Simulation summary

Q: What does optB88-vdW//rev-vdW-DF2 give for the reaction SiHF* → SiF* + H* on Si-terminated CoSi2(111) (remark: not checked against measurements)?
A: The reaction energy for separately adsorbed reactants and products is 0.04 eV.

Task: estimate the r²SCAN+rVV10//rev-vdW-DF2 result for the surface reaction NH3(ads) + O(ads) → NH2(ads) + OH(ads) on Mo/N-terminated β-Mo2N(001) (remark: not checked against measurements; the program warned about an electronic state).
Answer: reaction energy for separately adsorbed reactants and products 0.04 eV